DFT results

Within PBEsol against the same mixture relaxed again, Ti₅Ge₄ (Pnma) (compare: mixture) is found to have a ΔE vs. competing-phase mixture (PBEsol) of -16 meV/atom. Within PBEsol against the same mixture relaxed again, CaCu₉Ga₂ (I4₁/amd) (compare: mixture) is found to have a ΔE vs. competing-phase mixture (PBEsol) of 16 meV/atom. Y₂O₂(O₂) (C2/m) (compare: mixture) was studied in PBEsol against the same mixture relaxed again, where its ΔE vs. competing-phase mixture (PBEsol) equals -15 meV/atom. Within PBEsol against the same mixture relaxed again, Y4Al2O9 (P21/c) (compare: mixture) is found to have a ΔE vs. competing-phase mixture (PBEsol) of 43 meV/atom. Within PBEsol against the same mixture relaxed again, CaPd2As2 (I4/mmm) (compare: mixture) is found to have a ΔE vs. competing-phase mixture (PBEsol) of 8 meV/atom. Y₄AsTe₃ (Cmmm) (compare: mixture) was studied in PBEsol against the same mixture relaxed again, where its ΔE vs. competing-phase mixture (PBEsol) equals 21 meV/atom. Pd₅Sn₂ (Ibam) (compare: mixture) was studied in PBEsol against the same mixture relaxed again, where its ΔE vs. competing-phase mixture (PBEsol) equals 32 meV/atom. Hf5NiSn3 (P63/mcm) (compare: mixture) was studied in PBEsol against the same mixture relaxed again, where its ΔE vs. competing-phase mixture (PBEsol) equals 23 meV/atom. Within PBEsol against the same mixture relaxed again, Ta₄N₅ (I4/m) (compare: mixture) is found to have a ΔE vs. competing-phase mixture (PBEsol) of -4 meV/atom. Within PBEsol against the same mixture relaxed again, Pd₃Se₄ (Fd3̄m) (compare: mixture) is found to have a ΔE vs. competing-phase mixture (PBEsol) of 22 meV/atom. NaLi₆Au₅ (Immm) (compare: mixture) was studied in PBEsol against the same mixture relaxed again, where its ΔE vs. competing-phase mixture (PBEsol) equals 23 meV/atom. ZrMoN (P4/nmm) (compare: mixture) was studied in PBEsol against the same mixture relaxed again, where its ΔE vs. competing-phase mixture (PBEsol) equals 27 meV/atom. Pd₇InSi₂ (I4/mmm) (compare: mixture) was studied in PBEsol against the same mixture relaxed again, where its ΔE vs. competing-phase mixture (PBEsol) equals 10 meV/atom. Zr2AlC MAX phase (P63/mmc) (compare: mixture) was studied in PBEsol against the same mixture relaxed again, where its ΔE vs. competing-phase mixture (PBEsol) equals 22 meV/atom. Within PBEsol against the same mixture relaxed again, defect pyrochlore PbTcO₃ (compare: mixture) is found to have a ΔE vs. competing-phase mixture (PBEsol) of 44 meV/atom. Ga₂Hf₅N₃ (R3̄m) (compare: mixture) was studied in PBEsol against the same mixture relaxed again, where its ΔE vs. competing-phase mixture (PBEsol) equals 18 meV/atom. Hf₇TiO₁₆ (Fm3̄m) (compare: mixture) was studied in PBEsol against the same mixture relaxed again, where its ΔE vs. competing-phase mixture (PBEsol) equals 108 meV/atom. NbNi6Te2 (I4mm) (compare: mixture) was studied in PBEsol against the same mixture relaxed again, where its ΔE vs. competing-phase mixture (PBEsol) equals -7 meV/atom. Within PBEsol against the same mixture relaxed again, HfCuSi2 (P4/nmm) (compare: mixture) is found to have a ΔE vs. competing-phase mixture (PBEsol) of -13 meV/atom.